ScAg2Zn3 (space group #123); r2SCAN+rVV10; heat of formation: -0.15 eV per atom
LaRh4Al6 (space group P-6m2); r²SCAN; heat of formation: -0.85 eV per atom
NbRuB3 (space group #63); PBEsol; heat of formation: -0.62 eV per atom
KBa2Bi3O9 (space group #164); r²SCAN; heat of formation: -1.77 eV per atom
TaNS (space group Pmmn); r2SCAN+D4; heat of formation: -1.21 eV per atom
Na2CuAs (space group #63); r2SCAN+rVV10; heat of formation: -0.45 eV per atom
Ti2TaIn (space group #123); r²SCAN; heat of formation: -0.18 eV per atom
V2MoRh9 (space group #160); r²SCAN; heat of formation: -0.36 eV per atom
Li4MoPtSi2 (space group #115); r²SCAN; heat of formation: -0.40 eV per atom
AgIrS2 (space group R3m); r²SCAN; heat of formation: -0.33 eV per atom
TiPN3 (space group #9), spin polarization neglected; r²SCAN; heat of formation: -0.96 eV per atom
Cu3In3Te4I4 (space group #81); r2SCAN+rVV10; heat of formation: -0.39 eV per atom